{"compound": "Sn on Ga's site with added H near the interface of amorphous Al2O3 on amorphous InGaZnO4", "system": "2.5 Å into the amorphous InGaZnO4 from interface 1", "method": "HSE", "remark": "one site in one model", "net spin moment of the cell at charge 0 [Bohr magnetons]": 0.00}
{"compound": "bimolecular oxidative-addition reaction between RhCl₃(g) and HCl(g) producing RhHCl₄(g)", "method": "transition-state theory with Eckart tunneling on PW6B95-D3(BJ)//ωB97X-D3(BJ)", "remark": "the same calculation in ωB97M-V missed its lab check on rates; a ground state's spin is unsure; needs a change of spin, so may be far slower; may be far slower at low pressure; a path in another spin may be far faster", "base-10 logarithm of the bimolecular rate constant in cm³ molecule⁻¹ s⁻¹ for the triplet path at 100 °C in the high-pressure limit": -25.3, "base-10 logarithm of the bimolecular rate constant in cm³ molecule⁻¹ s⁻¹ for the triplet path at 200 °C in the high-pressure limit": -22.5, "base-10 logarithm of the bimolecular rate constant in cm³ molecule⁻¹ s⁻¹ for the triplet path at 300 °C in the high-pressure limit": -20.7, "base-10 logarithm of the bimolecular rate constant in cm³ molecule⁻¹ s⁻¹ for the triplet path at 400 °C in the high-pressure limit": -19.3}
{"compound": "perovskite cell of 4 SrTiO₃ units with 1 of its strontium atoms replaced by barium", "system": "(111) film clamped to the lattice of SrRuO3, space group Pm, pseudocubic axes a ≤ b ≤ c, single domain at 0 K and fixed strain", "method": "r²SCAN+rVV10 with PBEsol's Born charges and ε∞", "remark": "this method missed its lab check; functionals disagree on how polar it is; for one orientation of the dopants; seems to include a switch that may be irreversible; the cell is polar, so this may be a frozen ferroelectric's response; r2SCAN+rVV10 missed a lab check of how strain shifts anatase's soft mode; omits the quantum motion that keeps real SrTiO3 non-polar", "field-induced polarization perpendicular to the film at 1 MV/cm, for the softer field polarity [μC/cm²]": 50.64, "out-of-plane Wst at 1 MV/cm (softer field polarity) [J/cm³]": 3.48}
{"compound": "diamond cubic Si", "space_group": "Fd-3m", "system": "In on Si's site next to Se on Si's site, charge +1, atom: Si with 3 Si at 2.34 to 2.36 Å and 1 Se at 2.45 Å, 2.5 Å from the defect", "method": "r²SCAN ΔSCF", "remark": "such values missed their lab check; one k-point can split like atoms by about 0.3 eV; the frozen core may make Si's shifts 10 to 20% too large", "ΔEB(Si 2p) relative to the perfect crystal [eV]": 1.16, "initial-state contribution to the Si 2p core-level shift relative to the perfect crystal [eV]": 1.21, "final-state contribution to the Si 2p core-level shift relative to the perfect crystal [eV]": -0.05}
{"compound": "polar orthorhombic (Pca21) ZrO2 with Ba on 3.12% of the cation sites and compensating vacancies on 1.56% of the O sites", "system": "(111) film at +2% biaxial strain, one quasi-random Zr31BaO63 cell, single domain, axis 1 the long one and 3 along the polarization as counted from fluorite", "method": "LDA", "remark": "not checked against measurements", "stiffness tensor element c44 [GPa]": 77, "stiffness tensor element c55 [GPa]": 70, "stiffness tensor element c66 [GPa]": 100}
{"compound": "amorphous Ta2O5 with 4.7 OH per nm²", "system": "reaction O-H* + HfCl4 → O-HfCl3* + HCl (first ligand exchange), 1.27 nm² cell", "method": "rev-vdW-DF2//r²SCAN+rVV10", "remark": "not checked against measurements; one patch of a glass that a learned potential made", "E_ads before reaction (negative = bound) [eV]": -1.94, "reaction energy at the best site found, after byproduct desorption and relative to the separated reactants [eV]": -1.45, "energy of the adsorbed products relative to the separated reactants, prior to desorption [eV]": -1.60}
{"compound": "dissociation of CNH₂* into CNH* and H* on Si-terminated hexagonal MoSi₂(101̄1)", "method": "optB88-vdW//rev-vdW-DF2", "remark": "the same calculation in rev-vdW-DF2 missed its lab check; the barrier may be too low, as DFT didn't follow the whole path", "activation barrier relative to the adsorbed reactant [eV]": 1.15}
{"compound": "bare amorphous Al2O3", "system": "surface Al atom (bonded to 4 O, and to Cl of the adsorbate; 1.0 Å below the adsorbate-free surface's top heavy atom) beside reacted AlMe2Cl (split into C2H6Al (on Al and O) and Cl (on Al)), coverage 0.90 per nm²", "method": "r²SCAN on r²SCAN+rVV10 geometries", "remark": "one small patch, and a learned potential made the glass; other products may be lower", "net Bader charge of the aluminum atom in the ground state [e]": 2.48, "final-state partial charge on Al from Bader analysis, including the charge of the core hole [e]": 2.86}
{"compound": "polar orthorhombic (Pca21) ZrO2 with Gd on 3.12% of the cation sites and F on 1.56% of the anion sites", "system": "stress-free, one quasi-random Zr31GdO63F cell, lowest unconstrained path found for polarization reversal in 32 formula units", "method": "r²SCAN+rVV10", "remark": "4f levels left out", "transition-state cell volume normalised by the number of cation sites [Å³]": 34.20, "calculated band-gap energy (at the transition state) [eV]": 4.7}
{"compound": "HO₂⁻-mediated Ge–H bond oxidation of the SiGe model cluster Ge(SiH₃)(OH)₂–H in aqueous solution", "system": "3 additional explicit water molecules, 1 M etchant, single-step oxidation", "method": "r²SCAN-D4/SMD//B3LYP-D4", "remark": "this method missed its lab check", "G(reactant complex) − G(separated reactants) at 25 °C [kJ mol⁻¹]": 2.6, "Gibbs free energy of the transition state (Ge–O and H–O formation, Ge–H and O–O cleavage) relative to the separated reactants at 25 °C [kJ mol⁻¹]": 51.9, "relative Gibbs energy of the post-reaction complex (25 °C, separated reactants as zero) [kJ mol⁻¹]": -377.5}
{"compound": "Sc atom adsorbed on the Al/Sc-terminated (111) surface of L1_2 Al₃Sc", "system": "ideal bulk-truncated surface", "method": "GGA-PBEsol", "remark": "not checked against measurements", "effective formation energy E_f,eff at T = 300 °C, referenced to the stoichiometric bulk [eV]": 1.64}
{"compound": "gas-phase dissociative ionization e⁻ + SiH3(NHMe) → SiH3 + NHMe⁺ (rearranged) + 2 e⁻", "method": "ωB97M-V//ωB97X-D3(BJ)", "remark": "not checked against measurements", "0 K thermochemical threshold energy [eV]": 10.05}
{"compound": "alpha-germanium(II) selenide", "space_group": "Pnma, no. 62", "system": "H on the Se site", "method": "DD-RSH-CAM", "nearest-neighbour H–Ge distance, charge state +1 [Å]": 1.76, "off-centre displacement of the H atom at charge +1 [Å]": 0.99, "nearest-neighbour H–Ge distance, charge state -1 [Å]": 1.65, "off-centre displacement of the H atom at charge -1 [Å]": 1.27}
{"compound": "clean GaN(101̄0)", "system": "C atom (in C2H6ClSi; bonded to 3 H and Si; one of 2 alike) of reacted SiMe3Cl (split into C2H6ClSi (on Ga and N) and CH3 (on Ga)), θ = 1.01 nm⁻²", "method": "r²SCAN ΔSCF on r²SCAN+rVV10 geometries", "remark": "its lab check passed, but had no case like this; other products may be lower", "C 1s binding energy (referenced to the vacuum level of the adsorbate-free surface, calibrated to one measured line) [eV]": 289.36}
{"compound": "melt-quenched amorphous InGaZnO₄ (quench rate 270 K/ps)", "system": "O atom (bonded to 1 In and 2 Ga; 3.81 Å from the defect) at interstitial H (charge -1; as a hydroxyl; nearest metals Ga at 2.3 Å, Ga at 2.8 Å, In at 3.3 Å, In at 3.3 Å and In at 3.6 Å)", "method": "r²SCAN", "remark": "not checked against measurements; a learned potential made the glass; metals trap two of the electrons, and in HSE06 such forms are almost never as stable as charge +1; without the cell's charged background, about 0.2 eV higher per unit of positive charge; with the core hole its sign may differ", "O 1s XPS binding energy shift (initial-state approximation) referenced to the mean of all O sites in the defect-free film [eV]": -0.27, "defect-induced initial-state shift in the O 1s binding energy of the same atom [eV]": -0.04}
{"compound": "intermediate 2 of the Si(NHSiH₃)F₂-NHSiH₃ + H₃PO₄ reaction (Si–N cleavage, aqueous, silicon nitride cluster model)", "system": "3 further explicit waters, etchant at 1 mol/L, associative path; at this point: adduct", "method": "ωB97M-V/SMD//B3LYP-D4", "Si-N Wiberg bond order (bond to the leaving group)": 0.45, "q_IAO(central Si) [e]": 1.90, "IAO charge on the leaving N [e]": -0.94, "new-bond Si–O Wiberg index": 0.62}